Simulation summary

aminated monoclinic HfO2(001), with 3.8 bridging NH2 and 3.8 bridging OH per nm², etch step *Hf + *OH + HI(g) → *Hf-I + H2O(g) (HI turning OH into H2O), 1.06 nm² cell
functional: ωB97M-V//r2SCAN+rVV10
remark: not checked against measurements; other bonds change too; the surface is metastable, as it has a lower form
Ea,rev (from the adsorbed products): 1.53 eV
max_(i<j) (Ej − Ei) along the reaction path, including desorption: 2.44 eV

N-doped antipolar Pbca Hf0.5Zr0.5O2 (9.38% of anion sites) with charge-compensating vacancies on 4.69% of the O sites, stress-free, one quasi-random Hf16Zr16O55N6 cell
functional: PBEsol
remark: not checked against measurements; a more distorted form of the stress-free polar phase is lower
E − E_Pca2_1: -16.4 meV per formula unit

Ir(CH2CHCH2)3 on Al/Ir-terminated IrAl(110) in the presence of preadsorbed CH2CHCH2 (2.8 × 10¹⁴ cm⁻²), 1.79 nm² cell
functional: RPBE//rev-vdW-DF2
remark: the same calculation in rev-vdW-DF2 missed its lab check on clean surfaces; it binds differently on the clean surface
change in adsorbate binding energy from the clean surface (positive = weakened, negative = strengthened): -0.02 eV

amorphous InGaZnO4 (cooled at 270 K/ps), O atom (neighbours Zn at 1.96 Å (which has 4 O), Zn at 1.97 Å (3 O), Ga at 2.11 Å (5 O), In at 2.19 Å (6 O); 3.38 Å from the defect) at an O vacancy holding one H (charge -1; as H on metal; the missing O was bonded to 1 In, 1 Ga and 2 Zn; nearest metals Ga at 1.9 Å, Zn at 2.1 Å, In at 2.3 Å, Ga at 2.4 Å and Zn at 2.5 Å)
functional: r2SCAN ΔSCF
remark: not checked against measurements; a learned potential made the glass; metals trap two of the electrons, and in HSE06 such forms are almost never as stable as charge +1; without the cell's charged background, about 0.2 eV higher per unit of positive charge
O 1s core-level binding energy shift relative to the O average in the defect-free film: 0.03 eV